CdSe (cadmium selenide), (10-10) surface slab, around 15 angstroms thick, outermost selenium swapped out for sulfur / DFT-HSE06 / ionization potential: 6.37 eV